[MACE-MPA-0 (machine-learned potential)] Al1 As1 Ga1 In1 Sb2 (#5): atomic volume = 29.6 Å³/atom